DFT results

Task: estimate the r2SCAN result for the monoclinic Sr₂Ag₂In(100) surface (space group C2/c, monoclinic) (10.3 Å slab).
Answer: surface energy per unit area 0.59 J/m^2

Task: estimate the PET-MAD-S 1.6 (machine-learned potential) result for the (11-20) surface of LaPdAuIn (space group R3m) (4.7 Å film).
Answer: surface energy per unit area 1.02 J/m^2

Task: estimate the r2SCAN result for the tetragonal Ir₂CoNi(100) surface (space group I-4m2, tetragonal) (7.2 Å slab) (remark: doubtful: the reference from which the result counts may be unsound).
Answer: surface energy per unit area 2.42 J/m^2

Task: estimate the MACE-MPA-0 (machine-learned potential) result for the (101) surface of ScCr2Ga4 (space group I4/mmm) (7.8 Å film).
Answer: surface energy per unit area 1.15 J/m^2